DFT results

nickel(II) tungstate (space group P2/c), (010) in-plane biaxial strain of +2%, no out-of-plane cell relaxation; HSE06; total magnetic moment per atom 0.33 μ_B/atom